Calculated properties

LAK on r²SCAN geometries gives a Ga atom (bonded to 5 O; 3.73 Å from the defect) at an O vacancy (charge +2; the missing O was bonded to 3 Ga; nearest metals Ga at 2.4 Å, Ga at 2.7 Å, Ga at 2.9 Å, Ga at 3.3 Å and Ga at 3.5 Å) in a-In–Ga–Zn–O with cation ratio In:Ga:Zn = 1:4:1 (remark: such values missed their lab check; a learned potential made the glass) a ⁷¹Ga quadrupole coupling constant (C_Q) of -10.5 MHz.
r²SCAN predicts that an O atom (bonded to 2 In and 1 Ga; 2.29 Å from the defect) at interstitial H (charge -1; as H on metal; nearest metals In at 1.8 Å, In at 2.0 Å, Ga at 2.8 Å, Ga at 2.8 Å and In at 3.2 Å) in amorphous In-Ga oxide (In:Ga = 1:5) (remark: not checked against measurements; a learned potential made the glass; usually not the lowest form at this charge; includes a lasting rearrangement of the glass; without the cell's charged background, about 0.2 eV higher per unit of positive charge; with the core hole its sign may differ) has a ΔE$_{B}$(O 1s, initial state) with respect to the pristine-film O average of -0.23 eV and a ΔE$_{B}$(O 1s, initial state) with respect to the same site in the defect-free cell of -0.19 eV.
G0W0@ωB97X-D3(BJ)//ωB97X-D3(BJ) predicts that gaseous Zn(acac) (name: (acetylacetonato)zinc) (remark: not checked against measurements) has a vertical ionization energy from occupied level 19 (counted from the HOMO, degenerate levels as one) of 17.4 eV, a vertical ionization energy from occupied level 20 (counted from the HOMO, degenerate levels as one) of 18.1 eV, a vertical ionization energy from occupied level 21 (counted from the HOMO, degenerate levels as one) of 19.5 eV, a vertical ionization energy from occupied level 22 (counted from the HOMO, degenerate levels as one) of 22.7 eV, a vertical ionization energy from occupied level 23 (counted from the HOMO, degenerate levels as one) of 24.0 eV and a vertical ionization energy from occupied level 24 (counted from the HOMO, degenerate levels as one) of 24.8 eV.
HSE06 ΔSCF on r²SCAN geometries gives a Ga atom (neighbours O at 1.85, 1.96, 2.03 and 2.04 Å; H at 1.75 Å; nearest metal Ga at 2.94 Å; 1.75 Å from the defect) at an O vacancy holding two H (charge +2; as one H on metal and a hydroxyl; the missing O was bonded to 1 In and 2 Ga; nearest metals Ga at 1.9 Å, In at 2.2 Å, Ga at 2.5 Å, Ga at 2.8 Å and Ga at 3.6 Å) in In-Ga-O in the amorphous phase (In:Ga at. ratio 1:2) (remark: not checked against measurements; a learned potential made the glass; without the cell's charged background, about 0.2 eV higher per unit of positive charge) a Ga 2p binding energy relative to the average for gallium in the defect-free film of 0.32 eV.
LAK on r²SCAN geometries gives a Ga atom (bonded to 5 O; to 4 O without the defect; 3.44 Å from the defect) at an O vacancy (charge +2; the missing O was bonded to 2 In and 2 Zn; nearest metals Zn at 1.8 Å, Zn at 2.0 Å, In at 2.4 Å, In at 2.4 Å and Ga at 3.1 Å) in amorphous In-Ga-Zn oxide (In:Ga:Zn = 5:1:3) (remark: such values missed their lab check; a learned potential made the glass; includes a lasting rearrangement of the glass) a ⁷¹Ga quadrupole coupling constant (C_Q) of 12.8 MHz.
r²SCAN+rVV10 with HSE06 band edges predicts that C incorporated on the Se sublattice in rhombohedral Bi$_{2}$Se$_{3}$ (Wyckoff position 6c, 3-fold coordinated by Bi, mean distance 2.85 Å, elemental reservoirs) (remark: not checked against measurements) has a ΔH$_{f}$ (E$_{F}$ = E$_{VBM}$ + E$_{g}$/2) of 5.26 eV and a favored charge state for the Fermi level at the gap center of -1 e.
RPBE-D3//r²SCAN+rVV10 gives GaMe3 adsorbed on bare amorphous Al2O3 (coverage 0.90 per nm², reacted: split into GaC2H6 (on O) and CH3 (on Al), 1 Ga-C bond opened) (remark: not checked against measurements; one small patch, and a learned potential made the glass; other products may be lower) an adsorption energy of the reacted state relative to the gas-phase molecule (negative if exothermic) of -2.03 eV.
HSE06 ΔSCF on r²SCAN+rVV10 geometries gives a surface F atom (bonded to Hf; 0.5 Å below the adsorbate-free surface's top heavy atom) beside intact adsorbed SiHMe3 on HfO$_{2}$(-111) (monoclinic, fluorinated, F coverage 18.3 nm⁻²) (surface coverage 0.76 nm⁻²) (remark: its lab check passed, but had no case like this; the surface is metastable, as it has a lower form; a bond of the surface opens) a BE(F 1s) relative to E$_{vac}$ of the surface prior to adsorption (single-line experimental calibration) of 691.19 eV.
r²SCAN with semicore states gives an O atom (bonded to 4 Zn at 1.95 to 2.09 Å) in a-In–Ga–Zn–O with cation ratio In:Ga:Zn = 1:3:6 (defect-free, melt-quenched sample 5) (remark: such values missed their lab check; a learned potential made the glass) a C_Q (e²qQ/h) of ¹⁷O of 1.76 MHz.
HSE06 ΔSCF on r²SCAN geometries predicts that Si on Sb's site next to a vacancy of Sb in zinc-blende GaSb [F-43m] (charge 0, atom: Sb with 4 Ga at 2.61 to 2.68 Å, 4.4 Å from the defect) (remark: such values missed their lab check, which had only other elements; one k-point can split like atoms by about 0.3 eV) has a change in antimony 3d binding energy from its perfect-crystal value of 0.13 eV.
binary-encounter-Bethe (BEB) theory on G0W0 levels//ωB97X-D3(BJ) predicts that gaseous SeO(OH)2 (name: dihydroxooxoselenium) (remark: not checked against measurements) has a total electron-impact ionization cross section at 100 eV of 8.87 Å², a total electron-impact ionization cross section at 200 eV of 7.50 Å², a total electron-impact ionization cross section at 500 eV of 4.62 Å² and a total electron-impact ionization cross section at 1000 eV of 2.86 Å².
rev-vdW-DF2 gives the surface reaction Al(N(CH$_{3}$)$_{2}$)2Cl(ads) → Al(N(CH$_{3}$)$_{2}$)2(ads) + Cl(ads) on NiAl(100) with Al termination (remark: this method missed its lab check) an E$_{a}$ from the adsorbed reactant of 0.76 eV and a transition-state energy relative to the gas-phase reactant of -2.82 eV.